HSE06 gives substitutional magnesium (Mg_In) near the interface in an amorphous HfO2-on-In2O3 stack, both layers amorphous (3.0 Å into the a-In2O3 from interface 1) (remark: one site in one model; a metastable level; the glass itself may hold the carrier; includes a wider rearrangement of the stack; this method missed its lab check) a trap energy ET − EV for the +1/0 transition, with respect to the a-In2O3 valence band of 1.96 eV.